Calculated properties

[dielectric-dependent r2SCAN hybrid on r2SCAN geometries] SiC (carborundum) (P63mc), interstitial Li at the C core of the basal 30° Shockley partial, 4H polytype, Burgers vector 1/3⟨1-100⟩, line along ⟨11-20⟩, glide plane (0001), core structure: glide set, with its core atoms paired along the line, one defect per 12.3 Å of line (remark: the same calculation in r2SCAN missed its lab check in Si): binding energy to the dislocation (positive if they attract, charge +1) = 0.51 eV
[DFT-r2SCAN] GaAs (gallium monoarsenide) (F-43m), interstitial Li at the As core of the perfect 60° dislocation, Burgers vector 1/2⟨110⟩, line along ⟨110⟩, glide plane (111), core structure: glide set, with a 5/7 ring and a single period, one defect per 16.0 Å of line (remark: this method missed its lab check in Si; includes the potential of a charged line, which depends on the cell): binding energy to the dislocation (positive if they attract, charge +1) = 0.65 eV